When SrCaRhZn [R3m, rhombohedral] is calculated with r²SCAN+rVV10, the L* (CIELAB colour) is 76, the CIELAB a* (+ red, − green) is 1, the CIELAB yellow-blue coordinate b* is 2 and the CIELAB chroma C* is 2.

We ran r²SCAN on La2Ru3Ge [R-3m, rhombohedral] and found that its L* (CIELAB colour) is 79, its CIELAB a* (+ red, − green) is 2, its CIELAB yellow-blue coordinate b* is 3 and its CIELAB chroma C* is 4.

We ran r²SCAN on Zr2Pd9In [P4/mmm, tetragonal] and found that its L* (CIELAB colour) is 83, its CIELAB a* (+ red, − green) is -1, its CIELAB yellow-blue coordinate b* is -2 and its CIELAB chroma C* is 2.

We ran r²SCAN on BaTiCuAs2 [I-4m2] and found that its L* (CIELAB colour) is 66, its CIELAB a* (+ red, − green) is -1, its CIELAB yellow-blue coordinate b* is -4 and its CIELAB chroma C* is 4.

We ran r²SCAN on ordered ScAs0.5P0.5 [P4/mmm, tetragonal] and found that its L* (CIELAB colour) is 70, its CIELAB a* (+ red, − green) is 0.00, its CIELAB yellow-blue coordinate b* is 2 and its CIELAB chroma C* is 2.

We ran r²SCAN on TiNbMn [Imma, orthorhombic] and found that its L* (CIELAB colour) is 82, its CIELAB a* (+ red, − green) is 0.00, its CIELAB yellow-blue coordinate b* is 6 and its CIELAB chroma C* is 6.

When CaNiZn [Pnma, orthorhombic] is calculated with r²SCAN, the L* (CIELAB colour) is 84, the CIELAB a* (+ red, − green) is 1, the CIELAB yellow-blue coordinate b* is 5 and the CIELAB chroma C* is 5.

When ordered Mg0.2Zn0.8Pd [P4/mmm, tetragonal] is calculated with r²SCAN, the L* (CIELAB colour) is 80, the CIELAB a* (+ red, − green) is 3, the CIELAB yellow-blue coordinate b* is 8 and the CIELAB chroma C* is 8.

When Fe7GaN2 [Fm-3m, cubic] is calculated with r²SCAN, the L* (CIELAB colour) is 75, the CIELAB a* (+ red, − green) is -3, the CIELAB yellow-blue coordinate b* is 2 and the CIELAB chroma C* is 4.

When Sr3Ir2Sb3 [Cmcm, orthorhombic] is calculated with r²SCAN+rVV10, the L* (CIELAB colour) is 68, the CIELAB a* (+ red, − green) is 1, the CIELAB yellow-blue coordinate b* is 4 and the CIELAB chroma C* is 4.

We ran r²SCAN on Hf6NiBi2 [P-62m, hexagonal] and found that its L* (CIELAB colour) is 75, its CIELAB a* (+ red, − green) is 0.00, its CIELAB yellow-blue coordinate b* is 3 and its CIELAB chroma C* is 3.

When PdPtAuB [R3m, rhombohedral] is calculated with r²SCAN, the L* (CIELAB colour) is 77, the CIELAB a* (+ red, − green) is 3, the CIELAB yellow-blue coordinate b* is 5 and the CIELAB chroma C* is 6.